Computed values

hexagonal Ti(0001) deposited on tetragonal Ag2BaGeS4(100)
functional: r2SCAN+rVV10 with HSE06 band edges
remark: this method failed a lab check: a barrier's change between two metals on one substrate
φBn: 0.686 eV
φBp: 0.941 eV